Calculated properties

crystal, system, functional, remark, log10[uptake rate on W(110) / uptake rate on Si3N4] at 150 °C, log10[uptake rate on W(110) / uptake rate on Si3N4] at 250 °C, log10[uptake rate on W(110) / uptake rate on Si3N4] at 350 °C
bare W(110) versus amorphous Si3N4 with 4.3 NH2 and 4.3 NH per nm², "initial uptake of tetrakis(dimethylamido)hafnium after the inhibitor 2,2,6,6-tetramethyl-3,5-heptanedione (enol) (100 Pa; a full layer wherever it stays), under 10 Pa of precursor", transition-state theory on optB88-vdW//r2SCAN+rVV10 (no better than guessing on published processes), "r2SCAN+rVV10 missed its lab check on sticking probabilities; first steps on ideal surfaces, not a film's selectivity; one patch of a glass that a learned potential made; the slab has a lower form; this approach missed its lab check on selectivity; uptake on W(110) may be too high", 65.8, 53.2, 44.7